Computed values

With r2SCAN+rVV10 on rev-vdW-DF2 geometries, we obtain for an ordered monolayer of the alcohol C10H5F17O (R-OH → RO* + ½ H2, R = 1H,1H,2H,2H-perfluorodecyl) on clean Au(111) (3.43 molecules/nm², 1 per cell) (remark: this kind of calculation missed its lab check; such changes were mostly too negative; without the herringbone reconstruction) an overlayer-induced change in work function ΔW of 1.09 eV.
With DFT-r2SCAN, we obtain for the vacancy-niobium pair (Vac_Sn–Nb_Sn) in tetragonal rutile SnO2 (in the energetically most favorable arrangement on its migration route) (remark: not checked against measurements) a minimum eigenvalue of the elastic dipole tensor P(q = -3), electron chemical potential at the VBM (positive for a defect that expands the host) of 4.4 eV, an intermediate principal component of the defect elastic dipole in charge state -3, Fermi energy at the valence-band maximum, positive for a defect that expands the host of 10.1 eV and an elastic dipole tensor, max. principal value (q = -3, E_F at VBM, > 0 for expansion) of 11.7 eV.
Calculations on an O atom (bonded to 2 Ga and 1 Zn; 2.67 Å from the defect) at an O vacancy (charge +2; the missing O was bonded to 3 Ga; nearest metals Ga at 2.5 Å, Ga at 3.3 Å, Zn at 3.3 Å, Zn at 3.4 Å and Ga at 3.5 Å) in amorphous Ga-Zn oxide (Ga:Zn = 2:1) with LAK on r2SCAN geometries (remark: such values missed their lab check; a learned potential made the glass; includes a lasting rearrangement of the glass) yield a ¹⁷O QCC (C_Q) of 5.37 MHz.
With optB88-vdW//rev-vdW-DF2, we obtain for CCHCHCHC* → CCHCHCC* + H* on the Al-terminated D0₂₃ ZrAl3(110) surface (remark: not checked against measurements) a reaction energy relative to isolated adsorbed species, without coadsorbate interactions of 0.20 eV.
With harmonic transition-state theory on rev-vdW-DF2, we obtain for the reaction AlH(CH3)2* + NiCl2* → AlH(CH3)2Cl* + NiCl* on the Al-terminated NiAl(100) surface (remark: this method missed its lab check on barriers) a log₁₀(k_1/s⁻¹), forward step, per site with θ = 1 for each adsorbed reactant, T = 200 °C of 8.8, a log₁₀(k_1/s⁻¹), forward step, per site with θ = 1 for each adsorbed reactant, T = 300 °C of 9.4 and a log₁₀(k_1/s⁻¹), forward step, per site with θ = 1 for each adsorbed reactant, T = 400 °C of 9.8.
With RPBE//r2SCAN+rVV10, we obtain for the etch step (*Ge)(*GeH)GeF2 + F2(g) → (*GeH)GeF3 + *GeF (F2 breaking the Ge-Ge back bond; once the site has reacted with 1 HF) on Ge(110):H (1 H per top Ge) (1.36 nm² supercell) (remark: not checked against measurements) an E(product) − E(separated reactants) of -6.26 eV.
With HSE06+D3(BJ)//r2SCAN+rVV10, we obtain for a single Co adatom on bare bixbyite In2O3(111) (reactive adsorption included) (remark: the same calculation in r2SCAN+rVV10 missed its lab check; it reacts with the surface, and a lower structure may well be missing) an energy required to remove the adatom from the surface to vacuum as a free atom of 2.67 eV.
Calculations on a regular Si atom (as a self-trapping site) near the interface of HfO2/nitrided SiO2 on Si(001) (1.1 Å into the amorphous SiO2 from interface 3, the second interface of SiO2 with HfO2, at a site bonded to 2 N + 2 O) with DFT-HSE06 (remark: one site in one model; shallow levels aren't counted) yield a stable charge state throughout the Si band gap of 0.00 e.
Calculations on the step in which adsorbed Cu(dmap)2 gives adsorbed Cu(CH3N(CH3)CH2C(CH3)O)(dmap) and adsorbed H on Al-terminated θ-CuAl2(001) precovered by 2.7 CH3CH(CH2)CH3 per square nanometre (1.83 nm² cell, dmap: 1-dimethylamino-2-propoxide) with optB88-vdW//rev-vdW-DF2 (remark: the same calculation in rev-vdW-DF2 missed its lab check on clean surfaces' barriers; the surface itself rearranges; the layer rearranges into a higher form than its reference, and a lower one may exist; the search may have missed a lower arrangement of the layer) yield a transition-state energy relative to the adsorbed reactant of 1.32 eV.
Calculations on Al on C's site next to Mg on C's site in C in Fd-3m (charge +1, spin 1, about C3v symmetry, nucleus: C with 4 C at 1.51 to 1.55 Å, 1.51 Å from the atom with the most spin, mean of 6 alike) with DFT-HSE06 yield a smallest-magnitude principal value of the ¹³C hyperfine tensor of -2.24 MHz, a principal ¹³C hyperfine coupling constant of intermediate magnitude of -6.28 MHz, an A(¹³C) principal value (largest in magnitude) of -7.08 MHz and a core-polarization correction to the ¹³C Fermi-contact hyperfine coupling of -0.42 MHz.
With DD-RSH-CAM, we obtain for phosphorus in an interstitial position in rhombohedral TiBaO3 a minimum P–O interatomic distance in charge state +5 of 1.50 Å, a minimum P–O interatomic distance in charge state +3 of 1.53 Å, a minimum P–O interatomic distance in charge state +2 of 1.55 Å and a minimum P–O interatomic distance in charge state -1 of 1.60 Å.
With r2SCAN+rVV10, we obtain for the band of the umbrella of CH3 bonded to Mo and Si (mixed with the antisymmetric deformation of CH3 bonded to Mo and Si; 3 modes per cell) at the reacting site before the step Cl* + SiMe3* → SiMe3Cl (earlier: SiMe3Cl dissociates at its bond to Cl) on bare Mo(110) (1.1 nm² cell) (remark: such values missed their lab check in r2SCAN+rVV10) an ω_harm (intensity-weighted mean) of 1335 1/cm and a harmonic band position after H → D exchange of 987 1/cm.